First-principles data

## tetragonal As1 Cd1 La1 O1 (P4/nmm, No. 129)
r2SCAN+rVV10 results
CBM effective mass: 0.27 m0

## triclinic Cd1 Li2 S2 Se1 Si1 Te1 (P1, No. 1)
GGA-PBEsol results
CBM effective mass: 0.22 m0

## trigonal Ga5 In1 P6 (P3m1, No. 156)
GGA-PBEsol results
CBM effective mass: 0.18 m0

## tetragonal Ag1 At4 In1 (I-4, No. 82)
r2SCAN+D4 results
CBM effective mass: 0.27 m0